When InV3O8 (P21/m) is calculated with r2SCAN meta-GGA, the average surface energy of the equilibrium crystal shape is 0.17 J/m2, the proportion of the equilibrium particle surface occupied by the dominant facet type is 62 %, the degree of flatness of the equilibrium particle shape is 4.13, the particle elongation (Gibbs–Wulff construction) is 1.14, the sphericity (Wulff construction) is 0.64 and the formation energy of a 5-nanometer particle is -2.277 eV per atom. We ran r2SCAN meta-GGA on Ta3MoC4 (Pm-3m) and found that its average surface energy of the equilibrium crystal shape is 1.57 J/m2, its degree of flatness of the equilibrium particle shape is 1, its particle elongation (Gibbs–Wulff construction) is 1 and its formation energy of a 5-nanometer particle is -0.311 eV per atom. When PbO2 (lead dioxide) (I4_1/amd) is calculated with r2SCAN meta-GGA, the average surface energy of the equilibrium crystal shape is 0.64 J/m2, the degree of flatness of the equilibrium particle shape is 1, the particle elongation (Gibbs–Wulff construction) is 1.43 and the formation energy of a 5-nanometer particle is -0.799 eV per atom. We ran r2SCAN meta-GGA on Ca3InTe4 (Pm-3m) and found that its average surface energy of the equilibrium crystal shape is 0.32 J/m2, its proportion of the equilibrium particle surface occupied by the dominant facet type is 100 %, its degree of flatness of the equilibrium particle shape is 1, its particle elongation (Gibbs–Wulff construction) is 1, its sphericity (Wulff construction) is 0.81 and its formation energy of a 5-nanometer particle is -1.422 eV per atom. When Cs2Hf2O5 (C2/m) is calculated with r2SCAN meta-GGA, the average surface energy of the equilibrium crystal shape is 0.50 J/m2, the proportion of the equilibrium particle surface occupied by the dominant facet type is 45 %, the degree of flatness of the equilibrium particle shape is 1.6, the particle elongation (Gibbs–Wulff construction) is 1.39, the sphericity (Wulff construction) is 0.82 and the formation energy of a 5-nanometer particle is -2.934 eV per atom. When K2NaCu32Ag6 (P-3m1) is calculated with r2SCAN meta-GGA, the average surface energy of the equilibrium crystal shape is 0.30 J/m2, the proportion of the equilibrium particle surface occupied by the dominant facet type is 80 %, the degree of flatness of the equilibrium particle shape is 7.51, the particle elongation (Gibbs–Wulff construction) is 1, the sphericity (Wulff construction) is 0.50 and the formation energy of a 5-nanometer particle is 0.131 eV per atom. When Hf8Tl3Pb3B4Bi2 (P-6m2) is calculated with r²SCAN+rVV10, the average surface energy of the equilibrium crystal shape is 0.67 J/m2, the proportion of the equilibrium particle surface occupied by the dominant facet type is 71 %, the degree of flatness of the equilibrium particle shape is 4.53, the particle elongation (Gibbs–Wulff construction) is 1, the sphericity (Wulff construction) is 0.63 and the formation energy of a 5-nanometer particle is -0.288 eV per atom. When Ba4Ge3O10 (C2/c) is calculated with r2SCAN meta-GGA, the average surface energy of the equilibrium crystal shape is 0.61 J/m2, the proportion of the equilibrium particle surface occupied by the dominant facet type is 40 %, the degree of flatness of the equilibrium particle shape is 1.27, the particle elongation (Gibbs–Wulff construction) is 1.08, the sphericity (Wulff construction) is 0.85 and the formation energy of a 5-nanometer particle is -2.460 eV per atom. When Mn6Ga2Al5Sn (P4/nmm) is calculated with r2SCAN meta-GGA, the average surface energy of the equilibrium crystal shape is 0.62 J/m2, the proportion of the equilibrium particle surface occupied by the dominant facet type is 71 %, the degree of flatness of the equilibrium particle shape is 4.69, the particle elongation (Gibbs–Wulff construction) is 1, the sphericity (Wulff construction) is 0.63 and the formation energy of a 5-nanometer particle is -0.124 eV per atom. When Ti3Ru4Ge (Im-3m) is calculated with r2SCAN meta-GGA, the average surface energy of the equilibrium crystal shape is 2.64 J/m2, the degree of flatness of the equilibrium particle shape is 1, the particle elongation (Gibbs–Wulff construction) is 1, the sphericity (Wulff construction) is 0.96 and the formation energy of a 5-nanometer particle is -0.501 eV per atom. When Ca3N2 (P-1) is calculated with r2SCAN meta-GGA, the average surface energy of the equilibrium crystal shape is 0.45 J/m2, the proportion of the equilibrium particle surface occupied by the dominant facet type is 65 %, the degree of flatness of the equilibrium particle shape is 3.5, the particle elongation (Gibbs–Wulff construction) is 1.16, the sphericity (Wulff construction) is 0.67 and the formation energy of a 5-nanometer particle is -0.773 eV per atom. When Zr11N12 (P-3m1) is calculated with r2SCAN meta-GGA, the average surface energy of the equilibrium crystal shape is 0.80 J/m2, the proportion of the equilibrium particle surface occupied by the dominant facet type is 71 %, the degree of flatness of the equilibrium particle shape is 4.8, the particle elongation (Gibbs–Wulff construction) is 1 and the formation energy of a 5-nanometer particle is -1.736 eV per atom.